Calculations on triclinic K₂Hg₂NiBr₈ (space group P-1) with r2SCAN+U+rVV10 shifted to the HSE06 gap yield a theoretical absorption onset relative to the band gap of 0.34 eV, a direct-transition absorption onset at α = 10 × 10⁴ cm⁻¹ of 3.41 eV, an absorption coefficient at 589 nm from direct transitions of 0.00 per μm and an ideal solar cell efficiency for a 0.5 μm thick absorber with direct absorption only of 4.2 %. Calculations on monoclinic Gd₄NCl₅ (space group C2/m) with r2SCAN shifted to the HSE06 gap yield a theoretical absorption onset relative to the band gap of 0.26 eV, a direct-transition absorption onset at α = 10 × 10⁴ cm⁻¹ of 0.52 eV, an absorption coefficient at 589 nm from direct transitions of 44 per μm and an ideal solar cell efficiency for a 0.5 μm thick absorber with direct absorption only of 1.9 %. Calculations on tetragonal BeCdGe₂P₄ (space group I-4) with r2SCAN shifted to the HSE06 gap yield a theoretical absorption onset relative to the band gap of 0.42 eV, a direct-transition absorption onset at α = 10 × 10⁴ cm⁻¹ of 2.59 eV, an absorption coefficient at 589 nm from direct transitions of 0.78 per μm and an ideal solar cell efficiency for a 0.5 μm thick absorber with direct absorption only of 15.9 %. With r2SCAN+rVV10 shifted to the HSE06 gap, we obtain for K5AgBi2 (space group R-3m) a theoretical absorption onset relative to the band gap of 0.46 eV, a direct-transition absorption onset at α = 10 × 10⁴ cm⁻¹ of 1.94 eV and an ideal solar cell efficiency for a 0.5 μm thick absorber with direct absorption only of 18.0 %. With r2SCAN shifted to the HSE06 gap, we obtain for tetragonal HoBi₂O₄I (space group P4/mmm) (remark: 4f levels left out) a theoretical absorption onset relative to the band gap of 0.54 eV, a direct-transition absorption onset at α = 10 × 10⁴ cm⁻¹ of 3.58 eV, an absorption coefficient at 589 nm from direct transitions of 0.00 per μm and an ideal solar cell efficiency for a 0.5 μm thick absorber with direct absorption only of 6.2 %. Calculations on orthorhombic CaYAgTe₃ (space group Cmcm) with r2SCAN+rVV10 shifted to the HSE06 gap yield a theoretical absorption onset relative to the band gap of 0.38 eV, a direct-transition absorption onset at α = 10 × 10⁴ cm⁻¹ of 2.66 eV, an absorption coefficient at 589 nm from direct transitions of 2.4 per μm and an ideal solar cell efficiency for a 0.5 μm thick absorber with direct absorption only of 19.4 %. Calculations on monoclinic BaCuBSe₃ (space group C2/m) with r2SCAN+rVV10 shifted to the HSE06 gap yield a theoretical absorption onset relative to the band gap of 0.00 eV, a direct-transition absorption onset at α = 10 × 10⁴ cm⁻¹ of 2.99 eV, an absorption coefficient at 589 nm from direct transitions of 7.1 per μm and an ideal solar cell efficiency for a 0.5 μm thick absorber with direct absorption only of 30.0 %. With r2SCAN+rVV10 shifted to the HSE06 gap, we obtain for monoclinic Tl₂YScS₄ (space group P2/m) a theoretical absorption onset relative to the band gap of 1.46 eV, a direct-transition absorption onset at α = 10 × 10⁴ cm⁻¹ of 3.35 eV, an absorption coefficient at 589 nm from direct transitions of 0.0052 per μm and an ideal solar cell efficiency for a 0.5 μm thick absorber with direct absorption only of 2.9 %.